Within DFT-r2SCAN, SnSi3O8 (space group Immm, No. 71) (-0.75% uniaxial strain along [100]) is found to have a hole effective mass (harmonic mean over directions) of 1.359 m_0, a strain energy of 0.903 meV/atom and a uniaxial stress (tension positive) of -4.155 GPa.
Within DFT-HSE06, SrNiSO6 (space group P312) (remark: doubtful) is found to have a hole effective mass (harmonic mean over directions) of 3.802 m_0.
Within SCAN, the rubidium manganese antimonide RbMnSb (space group P4/nmm, No. 129) (remark: doubtful) is found to have a hole effective mass (harmonic mean over directions) of 0.564 m_0.
the magnesium indium hafnium nitride MgIn2HfN4 (space group P2/m, No. 10) was studied in DFT-r2SCAN, where its hole effective mass (harmonic mean over directions) equals 0.489 m_0 and its median photon energy of the optical transitions equals 6.210 eV.
Within DFT (LDA), GaSeTe (space group P1, No. 1) is found to have a hole effective mass (harmonic mean over directions) of 0.234 m_0.
Mg2SnBeSe4 (space group C2/m) was studied in DFT-r2SCAN, where its hole effective mass (harmonic mean over directions) equals 0.439 m_0.
Within r2SCAN+rVV10, hcp Ar (at 4 GPa) is found to have a hole effective mass (harmonic mean over directions) of 1.696 m_0.
brownmillerite In2Ba2O5 (+0.5% biaxial strain in the (001) plane) was studied in DFT-r2SCAN (remark: doubtful), where its hole effective mass (harmonic mean over directions) equals 0.727 m_0.
Mg3Be2Se2Te3 (space group R3m, No. 160) (+2% biaxial strain in the (0001) plane) was studied in r2SCAN+rVV10, where its hole effective mass (harmonic mean over directions) equals 0.502 m_0, its strain energy equals 5.587 meV/atom and its mean in-plane stress σ_∥ (positive = tensile) equals 1.688 GPa.
LiLa2O3H (space group Immm) was studied in DFT-r2SCAN, where its hole effective mass (harmonic mean over directions) equals 0.973 m_0.
ZrMg2GeO6 (space group R3, No. 146) was studied in HLE17 (remark: doubtful), where its hole effective mass (harmonic mean over directions) equals 3.214 m_0.
Within DFT-r2SCAN, BaCs2Ge2Te4 (space group C2/m, No. 12) (on the lattice of Cs2BaSn2Te4) is found to have a hole effective mass (harmonic mean over directions) of 0.783 m_0.